formula	space group	system	method	remark	result
reaction H2* → 2 H* on Si-terminated Mo3Si(110) precovered with 17.7 H per nm²	-	simulation cell of 1.35 nm² in the surface plane	harmonic transition-state theory on optB88-vdW//rev-vdW-DF2	the same calculation in rev-vdW-DF2 missed its lab check on clean surfaces' barriers; the layer rearranges into a higher form than its reference, and a lower one may exist; the search may have missed a lower arrangement of the layer	log₁₀ of the reaction probability per gas-surface collision at 300 °C, without blocking by the layer -6.5
zircon-type ZrSiO₄	-	substitutional P impurity at the Si site paired with a missing Zr atom, lowest-energy configuration for each charge state	HSE06	not checked against measurements	CTL (-1/-3) referenced to the valence band edge, cell volume changed hydrostatically by -1.5% 1.874 eV; CTL (-1/-3) referenced to the valence band edge, cell volume changed hydrostatically by +1.5% 1.770 eV; thermodynamic transition level ε(-1/-3) relative to the valence band maximum under -2% biaxial strain in the (001) plane 1.926 eV; thermodynamic transition level ε(-1/-3) relative to the valence band maximum under +2% biaxial strain in the (001) plane 1.743 eV; Fermi level above EV at which the stable charge state changes between -1 and -3, for the lowest-energy defect orientation at -1% strain under uniaxial stress along [100] 1.872 eV; Fermi level above EV at which the stable charge state changes between -1 and -3, for the lowest-energy defect orientation at +1% strain under uniaxial stress along [100] 1.828 eV
Au	Fm-3m	Na on Au's site	PBEsol on r2SCAN geometries	not checked against measurements	dissolution energy of Na, referenced to bulk Na -0.58 eV
bulk BP (F-43m) in which 1.56% of the phosphorus sites are occupied by sulfur (impurity density 6.7×10²⁰ cm⁻³)	-	regularly spaced neutral dopants, constrained to the pristine r2SCAN cell, no SO coupling	r²SCAN	the same calculation in HSE06 missed its lab check	rigid-band conductivity effective mass of the pure host at the same free-electron density 0.376 m_0; unscreened intraband plasma energy ħω_p of the dopant-free host with the Fermi level rigidly shifted to the same electron density 1.57 eV
the product complex of the gas-phase ligand exchange Hf(CH3O)4 + SiH2Cl2 → Hf(CH3O)3Cl + SiH2ClOCH3	-	singlet	r2SCAN-D4//ωB97X-D3(BJ)	not checked against measurements	enthalpy minus the summed enthalpies of the isolated reactants, all at 298 K -127.1 kJ mol⁻¹
NH₂- and H-passivated Si(100)-2×1 (one of each per dimer, NH₂ lining one side of the row and H the other)	-	C atom (in C4F6; bonded to F and 2 C, and to Si of the surface; one of 2 alike) of reacted hexafluorobutadiene (turned into C4H4F6N2 (with H4N2 from the slab, on Si)), adsorbed at a surface density of 0.85 × 10¹⁴ per cm²	HSE06 ΔSCF on r2SCAN+rVV10 geometries	not checked against measurements; other products may be lower	core-level shift of C 1s relative to C bonded to 2 C and F in gaseous C₄F₆ -3.14 eV
wurtzite AlN	-	substitutional Ge impurity at the Al site paired with a substitutional S impurity at the N site, charge +1, spin 1/2, about Cs symmetry, nucleus: Al with 4 N at 1.87 to 1.90 Å, 3.21 Å from the atom with the most spin, mean of 2 alike	PBEsol on HSE06 geometries	this charge is never the stable one; the isotropic part lacks core polarization	²⁷Al isotropic hyperfine coupling constant 16.9 MHz; ²⁷Al dipolar hyperfine coupling b (A∥ = a_iso + 2b) 1.36 MHz
amorphous In-Zn oxide (In:Zn = 2:1)	-	O atom (bonded to 4 In at 2.21 to 2.40 Å), defect-free, quenched sample 6	r2SCAN with semicore states	such values missed their lab check; a learned potential made the glass	nuclear quadrupole coupling constant C_Q of ¹⁷O 2.36 MHz
oxygen at a Σ3 (112)[11̄0] symmetrical tilt grain boundary in face-centered cubic aluminum	-	solute coverage of 1.28 nm⁻²	GGA-PBEsol	the same calculation in r2SCAN missed its lab check	lowest segregation energy E_seg,min with respect to the most stable solute site in bulk Al (negative if bound) -0.12 eV
CH₃CH(CH₃)OH* dissociation to CH₃CH(CH₂)OH* + H* on Cl/Rh(111) with 6.0 Cl atoms/nm²	-	simulation cell of 1.01 nm² in the surface plane	harmonic transition-state theory on optB88-vdW//rev-vdW-DF2	the same calculation in rev-vdW-DF2 missed its lab check on clean surfaces' barriers; may be too fast, as any rise to the separated fragments isn't counted	base-10 logarithm of the forward reaction rate constant in s⁻¹ at 200 °C 3.2; base-10 logarithm of the forward reaction rate constant in s⁻¹ at 300 °C 4.6; base-10 logarithm of the forward reaction rate constant in s⁻¹ at 400 °C 5.7
reaction SiH₂OCH(CH₃)₂* → CH₃CH(CH₃)O* + SiH₂* on Si/Ti-terminated C54-TiSi₂(131) (axes a < b < c)	-	-	rev-vdW-DF2	not checked against measurements	ΔE of reaction with adsorbates at infinite separation -0.35 eV
amorphous In-Ga-Zn-O (In:Ga:Zn = 1:4:1)	-	O atom (bonded to 1 In and 2 Ga; to 1 In and 3 Ga without the defect; 2.12 Å from the defect) at an O vacancy holding one H (charge +1; as H on metal; the missing O was bonded to 1 In, 1 Ga and 2 Zn; nearest metals Zn at 1.9 Å, Zn at 1.9 Å, In at 2.2 Å, Ga at 2.5 Å and Ga at 3.6 Å)	r²SCAN	such values missed their lab check; a learned potential made the glass	nuclear quadrupole coupling constant C_Q of ¹⁷O 5.36 MHz; EFG asymmetry parameter η 0.71